Simulation summary

HSE06 on r2SCAN geometries run on amorphous In-Zn-O with In:Zn = 1:2, In atom (bonded to 5 O; 3.40 Å from the defect) at an O vacancy (charge +2; the missing O was bonded to 2 In and 2 Zn; nearest metals Zn at 2.1 Å, Zn at 2.3 Å, In at 2.4 Å, In at 2.4 Å and Zn at 2.8 Å) (remark: such values missed their lab check, which had only other elements; a learned potential made the glass; includes a lasting rearrangement of the glass) finished: ¹¹⁵In NMR quadrupolar coupling parameter C_Q = 146 MHz
HSE06 on r2SCAN geometries run on amorphous In-Zn oxide (In:Zn = 1:5), In atom (bonded to 5 O; 3.02 Å from the defect) at an O vacancy holding one H (charge +1; as H on metal; the missing O was bonded to 4 Zn; nearest metals Zn at 1.9 Å, Zn at 2.0 Å, Zn at 2.0 Å, Zn at 2.6 Å and In at 3.0 Å) (remark: such values missed their lab check, which had only other elements; a learned potential made the glass) finished: ¹¹⁵In NMR quadrupolar coupling parameter C_Q = -290 MHz
LAK on r2SCAN geometries run on non-crystalline In–Ga–Zn oxide with [In]:[Ga]:[Zn] = 2:3:1, In atom (bonded to 6 O; 3.63 Å from the defect) at an O vacancy (charge +2; the missing O was bonded to 2 In and 1 Ga; nearest metals In at 2.1 Å, In at 2.4 Å, Ga at 2.8 Å, Ga at 3.1 Å and Zn at 3.3 Å) (remark: such values missed their lab check, which had only other elements; a learned potential made the glass; includes a lasting rearrangement of the glass) finished: ¹¹⁵In NMR quadrupolar coupling parameter C_Q = 314 MHz
r²SCAN run on a-In2O3, In atom (with a share of the trapped electrons; neighbours O at 2.06, 2.15, 2.28 and 2.52 Å; nearest metal In at 2.83 Å; 3.98 Å from the defect) at interstitial H (charge -1; as a hydroxyl; nearest metals In at 2.6 Å, In at 2.7 Å, In at 2.9 Å, In at 3.2 Å and In at 3.2 Å) (remark: such values missed their lab check, which had only other elements; a learned potential made the glass; metals trap two of the electrons, and in HSE06 such forms are almost never as stable as charge +1; includes a lasting rearrangement of the glass) finished: ¹¹⁵In NMR quadrupolar coupling parameter C_Q = 306 MHz, electric field gradient asymmetry parameter = 0.67
HSE06 on r2SCAN geometries run on non-crystalline In–Ga–Zn oxide with [In]:[Ga]:[Zn] = 5:1:6, In atom (bonded to 5 O; to 6 O without the defect; 2.18 Å from the defect) at an O vacancy (charge +2; the missing O was bonded to 2 In and 2 Zn; nearest metals Zn at 2.1 Å, In at 2.2 Å, In at 2.6 Å, Zn at 2.8 Å and Zn at 3.1 Å) (remark: such values missed their lab check, which had only other elements; a learned potential made the glass) finished: ¹¹⁵In NMR quadrupolar coupling parameter C_Q = 101 MHz
r²SCAN run on amorphous In-Ga-O with In:Ga = 1:5, In atom (bonded to 6 O; 3.97 Å from the defect) at interstitial H (charge -1; as a hydroxyl; nearest metals Ga at 2.2 Å, Ga at 2.3 Å, Ga at 2.3 Å, Ga at 2.6 Å and Ga at 2.7 Å) (remark: such values missed their lab check, which had only other elements; a learned potential made the glass; metals trap two of the electrons, and in HSE06 such forms are almost never as stable as charge +1; includes a lasting rearrangement of the glass) finished: ¹¹⁵In NMR quadrupolar coupling parameter C_Q = 173 MHz, electric field gradient asymmetry parameter = 0.75
r²SCAN run on non-crystalline In–Ga–Zn oxide with [In]:[Ga]:[Zn] = 3:1:1, In atom (bonded to 5 O; to 6 O without the defect; 3.64 Å from the defect) at an O vacancy holding one H (charge +1; as H on metal; the missing O was bonded to 2 In and 2 Zn; nearest metals Zn at 1.5 Å, In at 2.2 Å, In at 2.3 Å, Zn at 2.3 Å and Zn at 3.4 Å) (remark: such values missed their lab check, which had only other elements; a learned potential made the glass) finished: ¹¹⁵In NMR quadrupolar coupling parameter C_Q = 224 MHz, electric field gradient asymmetry parameter = 0.53
HSE06 on r2SCAN geometries run on amorphous In-Ga-O with In:Ga = 2:1, In atom (bonded to 4 O; to 6 O without the defect; 2.73 Å from the defect) at an O vacancy (charge +2; the missing O was bonded to 4 In; nearest metals In at 2.2 Å, In at 2.4 Å, In at 2.6 Å, In at 2.7 Å and In at 3.5 Å) (remark: such values missed their lab check, which had only other elements; a learned potential made the glass; the sign means little, as η is near 1) finished: ¹¹⁵In NMR quadrupolar coupling parameter C_Q = 436 MHz
LAK on r2SCAN geometries run on amorphous In-Zn-O with In:Zn = 2:1, In atom (bonded to 5 O; 3.69 Å from the defect) at an O vacancy holding two H (charge 0; as two H on metals; the missing O was bonded to 4 In; nearest metals In at 1.9 Å, In at 2.1 Å, In at 2.4 Å, In at 2.6 Å and In at 3.4 Å) (remark: such values missed their lab check, which had only other elements; a learned potential made the glass) finished: ¹¹⁵In NMR quadrupolar coupling parameter C_Q = -193 MHz
HSE06 on r2SCAN geometries run on non-crystalline In–Ga–Zn oxide with [In]:[Ga]:[Zn] = 1:1:4, In atom (bonded to 6 O; 2.70 Å from the defect) at an O vacancy holding two H (charge +2; as one H on metal and a hydroxyl; the missing O was bonded to 2 In and 2 Zn; nearest metals In at 1.9 Å, Zn at 2.1 Å, Zn at 2.2 Å, Ga at 3.1 Å and In at 3.2 Å) (remark: such values missed their lab check, which had only other elements; a learned potential made the glass; the sign means little, as η is near 1) finished: ¹¹⁵In NMR quadrupolar coupling parameter C_Q = 243 MHz
HSE06 on r2SCAN geometries run on amorphous In-Ga-O with In:Ga = 1:2, In atom (bonded to 5 O at 2.05 to 2.19 Å), quenched structure 3, no defects (remark: such values missed their lab check, which had only other elements; a learned potential made the glass) finished: ¹¹⁵In NMR quadrupolar coupling parameter C_Q = 178 MHz
r²SCAN run on non-crystalline In–Ga–Zn oxide with [In]:[Ga]:[Zn] = 2:1:3, In atom (bonded to 6 O at 2.09 to 2.39 Å), quenched structure 3, no defects (remark: such values missed their lab check, which had only other elements; a learned potential made the glass) finished: ¹¹⁵In NMR quadrupolar coupling parameter C_Q = -199 MHz, electric field gradient asymmetry parameter = 0.77
HSE06 on r2SCAN geometries run on amorphous In-Ga-O with In:Ga = 3:1, In atom (bonded to 6 O at 2.05 to 2.31 Å), quenched structure 7, no defects (remark: such values missed their lab check, which had only other elements; a learned potential made the glass) finished: ¹¹⁵In NMR quadrupolar coupling parameter C_Q = 274 MHz
r²SCAN run on non-crystalline In–Ga–Zn oxide with [In]:[Ga]:[Zn] = 1:3:6, In atom (bonded to 5 O at 2.02 to 2.20 Å), quenched structure 7, no defects (remark: such values missed their lab check, which had only other elements; a learned potential made the glass) finished: ¹¹⁵In NMR quadrupolar coupling parameter C_Q = 167 MHz, electric field gradient asymmetry parameter = 0.85
r²SCAN run on amorphous In-Zn-O with In:Zn = 5:1, In atom (bonded to 5 O and 1 H; to 5 O without the defect; 2.36 Å from the defect) at interstitial H (charge -1; as H on metal; nearest metals Zn at 1.7 Å, In at 2.2 Å, In at 2.4 Å, Zn at 3.1 Å and In at 3.1 Å) (remark: such values missed their lab check, which had only other elements; a learned potential made the glass; usually not the lowest form at this charge; includes a lasting rearrangement of the glass; the sign means little, as η is near 1) finished: ¹¹⁵In NMR quadrupolar coupling parameter C_Q = 226 MHz, electric field gradient asymmetry parameter = 0.91
r²SCAN run on non-crystalline In–Ga–Zn oxide with [In]:[Ga]:[Zn] = 1:1:2, In atom (bonded to 5 O; 3.58 Å from the defect) at interstitial H (charge -1; as H on metal; nearest metals Zn at 1.6 Å, Ga at 1.7 Å, Ga at 3.5 Å, In at 3.5 Å and In at 3.6 Å) (remark: such values missed their lab check, which had only other elements; a learned potential made the glass; usually not the lowest form at this charge) finished: ¹¹⁵In NMR quadrupolar coupling parameter C_Q = 202 MHz, electric field gradient asymmetry parameter = 0.40
r²SCAN run on amorphous In-Ga-Zn oxide (In:Ga:Zn = 3:2:1), In atom (bonded to 7 O at 2.03 to 2.59 Å), defect-free, quenched sample 4 (remark: such values missed their lab check, which had only other elements; a learned potential made the glass) finished: ¹¹⁵In NMR quadrupolar coupling parameter C_Q = -281 MHz, electric field gradient asymmetry parameter = 0.81
r²SCAN run on non-crystalline In–Ga–Zn oxide with [In]:[Ga]:[Zn] = 10:1:1, In atom (bonded to 5 O; 2.67 Å from the defect) at interstitial H (charge -1; as a hydroxyl; nearest metals In at 2.3 Å, Zn at 2.4 Å, In at 2.5 Å, In at 2.7 Å and In at 2.9 Å) (remark: such values missed their lab check, which had only other elements; a learned potential made the glass; it may ionize in a larger cell; metals trap two of the electrons, and in HSE06 such forms are almost never as stable as charge +1; includes a lasting rearrangement of the glass) finished: ¹¹⁵In NMR quadrupolar coupling parameter C_Q = 150 MHz, electric field gradient asymmetry parameter = 0.74
r²SCAN run on non-crystalline In–Ga–Zn oxide with [In]:[Ga]:[Zn] = 4:2:3, In atom (bonded to 5 O; 3.67 Å from the defect) at an O vacancy with one H 3.5 Å away (charge -1; as H on metal; the missing O was bonded to 3 In and 1 Zn; the metals nearest to the vacant site are In at 1.9 Å, In at 2.2 Å, In at 2.2 Å, In at 2.4 Å and Zn at 2.9 Å) (remark: such values missed their lab check, which had only other elements; a learned potential made the glass; it may ionize in a larger cell; metals trap two of the electrons, and in HSE06 such forms are almost never as stable as charge +1) finished: ¹¹⁵In NMR quadrupolar coupling parameter C_Q = -78 MHz, electric field gradient asymmetry parameter = 0.06
HSE06 on r2SCAN geometries run on amorphous In-Ga-O with In:Ga = 1:1, In atom (bonded to 5 O; 2.93 Å from the defect) at an O vacancy (charge +2; the missing O was bonded to 3 In; nearest metals In at 2.7 Å, In at 2.7 Å, Ga at 2.8 Å, In at 2.9 Å and In at 3.2 Å) (remark: such values missed their lab check, which had only other elements; a learned potential made the glass) finished: ¹¹⁵In NMR quadrupolar coupling parameter C_Q = 273 MHz
HSE06 on r2SCAN geometries run on a-InGaZnO4, In atom (bonded to 5 O; 2.74 Å from the defect) at an O vacancy holding one H (charge -1; as H on metal; the missing O was bonded to 1 Ga and 3 Zn; nearest metals Zn at 1.6 Å, Zn at 1.8 Å, Ga at 1.9 Å, Zn at 2.0 Å and In at 3.4 Å) (remark: such values missed their lab check, which had only other elements; a learned potential made the glass; metals trap two of the electrons, and in HSE06 such forms are almost never as stable as charge +1) finished: ¹¹⁵In NMR quadrupolar coupling parameter C_Q = 233 MHz
HSE06 on r2SCAN geometries run on non-crystalline In–Ga–Zn oxide with [In]:[Ga]:[Zn] = 1:2:1, In atom (bonded to 5 O; 3.60 Å from the defect) at an O vacancy holding one H (charge -1; as H on metal; the missing O was bonded to 2 Ga and 1 Zn; nearest metals Ga at 1.4 Å, Ga at 2.1 Å, Zn at 2.6 Å, Ga at 2.9 Å and Ga at 3.1 Å) (remark: such values missed their lab check, which had only other elements; a learned potential made the glass; it may ionize in a larger cell; metals trap two of the electrons, and in HSE06 such forms are almost never as stable as charge +1) finished: ¹¹⁵In NMR quadrupolar coupling parameter C_Q = -100 MHz
r²SCAN run on amorphous In-Zn-O with In:Zn = 1:1, In atom (bonded to 5 O; to 6 O without the defect; 2.66 Å from the defect) at an O vacancy (charge +2; the missing O was bonded to 3 In and 1 Zn; nearest metals Zn at 1.8 Å, In at 2.5 Å, In at 2.7 Å, In at 2.7 Å and Zn at 3.0 Å) (remark: such values missed their lab check, which had only other elements; a learned potential made the glass; includes a lasting rearrangement of the glass) finished: ¹¹⁵In NMR quadrupolar coupling parameter C_Q = -316 MHz, electric field gradient asymmetry parameter = 0.73
LAK on r2SCAN geometries run on non-crystalline In–Ga–Zn oxide with [In]:[Ga]:[Zn] = 4:1:1, In atom (bonded to 6 O; 2.65 Å from the defect) at interstitial H (charge -1; as H on metal; nearest metals In at 1.9 Å, In at 2.0 Å, In at 2.7 Å, In at 2.9 Å and In at 3.5 Å) (remark: such values missed their lab check, which had only other elements; a learned potential made the glass; usually not the lowest form at this charge) finished: ¹¹⁵In NMR quadrupolar coupling parameter C_Q = 93 MHz